Calculated properties

| formula | symmetry | case | functional | result |
|---|---|---|---|---|
| MgCN₂ | R3̄m, rhombohedral | -2% [112̄0] uniaxial strain | DD-r²SCANH | computed smallest valence-to-conduction band gap at the same k-point 7.303 eV |
| ordered Al₁.₅Ga₀.₅CO | Fmm2, orthorhombic | +0.8% [010] uniaxial strain | HISS | computed smallest valence-to-conduction band gap at the same k-point 2.915 eV; energy relative to the unstrained structure 0.538 meV atom⁻¹; uniaxial stress (+ tensile, − compressive) 1.937 GPa |
| CdHgBe₅S₇ | R3m, rhombohedral | - | HSEsol | computed smallest valence-to-conduction band gap at the same k-point 2.186 eV |
| Cd₃In₃P₃Se₂S | Cm, monoclinic | P = 0.5 GPa | DD-r²SCANH | computed smallest valence-to-conduction band gap at the same k-point 1.721 eV |